Calculated properties

Q: What does DFT (r2SCAN) give for cubic silver orthovanadate (P-43n, cubic)?
A: The minimum V–O interatomic distance is 1.73 Å and the minimum Ag–O interatomic distance is 2.34 Å.

Q: What does hybrid DFT (HSE06) give for monoclinic CeAuBr6 (C2/m, monoclinic)?
A: The calculated E_g is 1.0 eV.

Task: estimate the r2SCAN+rVV10 shifted to the HSE06 gap result for monoclinic CsCuHgS2 (P2/c, monoclinic).
Answer: direct absorption onset at α = 1 μm⁻¹ 3.05 eV, calculated offset of the absorption onset above the band gap 0.45 eV, direct absorption onset at α = 10 μm⁻¹ 3.27 eV, absorption coefficient at 589 nm from direct transitions 0.00 per μm and ideal solar cell efficiency for a 0.5 μm thick absorber with direct absorption only 3.4 %

Q: What does DFT (r2SCAN) give for orthorhombic sodium superoxide (Pbca, orthorhombic)?
A: The bulk-to-shear modulus ratio is 2.32, the longitudinal sound velocity is 4.93 km s⁻¹, the transverse acoustic velocity is 2.58 km s⁻¹, the Debye velocity is 2.88 km s⁻¹, the Debye temperature is 368 K and the glass limit of κ_lat is 1.0 W/mK.

Task: estimate the r2SCAN+U result for RbLiUBr5 (C2/c).
Answer: electron effective mass m_e* at 9° from c 2.0 m0, electron effective mass at 9° from the normal to the bc plane 6.3 m0 and electron effective mass along [010] 22 m0

Q: What does DFT (r2SCAN) give for cubic BaMg3Ni (Pm-3m, cubic)?
A: The magnetisation μ_0M is 0.033 T and the spin polarization at E_F is 53 %.

Q: What does DFT (r2SCAN) give for Hf4WZn3 (P4/mmm)?
A: The interband part of Im ε(ω) at a photon energy of 0.5 eV is 58, the interband part of Im ε(ω) at a photon energy of 0.75 eV is 35, the interband part of Im ε(ω) at a photon energy of 1 eV is 23, the interband part of Im ε(ω) at a photon energy of 1.25 eV is 26, the interband part of Im ε(ω) at a photon energy of 1.5 eV is 22 and the interband part of Im ε(ω) at a photon energy of 2 eV is 21.

Task: estimate the DFT (r2SCAN) result for hexagonal Pd2SnSb (P-6m2, hexagonal).
Answer: volume 20 Å³/atom